Simulation summary

With r²SCAN+rVV10, we obtain for VSn₂S₂Se₄ (C2/m, no. 12) an enthalpy of formation of -0.56 eV/atom.